DFT results

## Mo/o-HfO2/Mo stack in short circuit ((001)-oriented Pca2_1 film, (110)-oriented metal), 8 cation planes thick, bcc Mo strained to fit the film, abrupt single-domain model, polarization counted from cubic fluorite, with 1/2 O removed and 1/2 N added for each outermost cation at its top interface, polarized away from the top interface, at the interface that the polarization points toward
r2SCAN+rVV10 results
remark: not checked against measurements
interface distance d from the film's terminal cations to the electrode's first atomic layer: 2.58 Å
interface-plane rumpling on the electrode side: 0.39 Å
electrode Bader charge (half nearest the interface): -0.26 e/nm²
average net Bader charge of the outermost O in the film: -1.25 e
maximum protrusion of film oxygen beyond the film's outermost cations: 0.86 Å

## Re at the Σ5 (001) twist boundary in face-centred cubic Rh, 0.72 nm² per solute atom
RPBE results
remark: the same calculation in r2SCAN missed its lab check
min E_seg vs. substitutional solute in bulk Rh (E_seg < 0: segregation favored): -0.13 eV

## niobium disilicide (space group P6222, hexagonal), off-center N_Nb
RPBE results
remark: not checked against measurements
formation energy relative to the most stable N site in the extreme Nb-rich limit, where a native defect has zero formation energy: 3.51 eV

## elemental silicon-I, Au on a lattice site complexed with S on a lattice site, charge 0, spin 1/2, about Cs symmetry, nucleus: Si with 4 Si at 2.36 to 2.37 Å, 5.91 Å from the atom with the most spin, mean of 2 alike
DD-PBE0 on HSE06 geometries results
spin-up minus spin-down electron count in the atom's Voronoi cell: 0.036 electrons